Within HSE06, KCaP3O9 in P-6c2 is found to have an ion-clamped dielectric constant of 2.25, a refr. index of 1.50, an optical anisotropy Δn of 0.001, a sub-gap reflectivity R of 0.040 and an electronic dipole polarizability of 14.7 Å³ per formula unit.

Ca(VO)2(PO4)2 in Fdd2 was studied in r2SCAN+U and HSE06, where its max. longitudinal piezo coefficient e equals 0.75 C/m², its maximum longitudinal piezoelectric coefficient d33* equals 4.1 pC/N, its maximum shear piezoelectric coefficient d equals 6.7 pC/N, its magnitude of dh equals 3.2 pC/N, its maximum longitudinal piezoelectric voltage coefficient g33* equals 39.0 mV m/N and its square of the maximum thickness-mode electromechanical coupling factor equals 2.2 %.

Within r2SCAN, natisite-type Li2TiGeO5 (remark: has imaginary modes) is found to have an ion-clamped dielectric constant of 3.49, a refr. index of 1.87, an optical anisotropy Δn of 0.083, a sub-gap reflectivity R of 0.092, an electronic dipole polarizability of 10.5 Å³ per formula unit and a highest LO frequency of the IR-active modes of 932 1/cm.

Within r2SCAN and r2SCAN+rVV10, SnBS3 in P2_1/c is found to have a highest LO frequency of the IR-active modes of 724 1/cm.